Pb4Hg2S3Se3 in C2/m by DFT-r2SCAN => average DOS within approximately ±0.4 eV of the Fermi level 0.098 states/eV per atom
MgZn5Te6 in No. 156, ε_biax = +0.8% in the (10-10) plane by DFT-r2SCAN => unit-cell edge length c 21.65 Å, mass density 5.204 g/cm³, average nearest-neighbor distance 2.667 Å, shortest center-to-vertex distance in the Zn coordination polyhedron 2.656 Å, longest Zn bond length in the first coordination shell 2.676 Å, strain along the (10-10) plane normal -0.604 %
SrCaBiI in No. 160 by LAK => ΔE_f -1.3 eV/atom
CdZnSSe in No. 115 by DFT-PBEsol (remark: doubtful) => low-frequency dielectric constant 10